DFT results

antifluorite disodium oxide | DFT (LDA) | computed band gap 1.93 eV
GeSi₃ (space group No. 5), (100) facet, d_slab = 6.8 Å, hydrogen termination | DFT-PBE | computed band gap 0.60 eV
Ca3SnH2 (space group Cmcm), neutral Ca vacancy (4-fold site), 24-atom cell | DFT-PBEsol | average outward movement of the atoms coordinating the defect site 0.134 Å | maximum displacement of a host atom from its unrelaxed position 0.152 Å
AuCuSn₂ (space group No. 164), (101̄0) facet, thickness t = 3.7 Å | optB88-vdW | work function 4.34 eV